Simulation summary

[r2SCAN] HfTi4Mn (space group #12), -3.6% equibiaxial strain in (001) (remark: without LO-TO splitting): highest zone-center phonon frequency = 322 cm⁻¹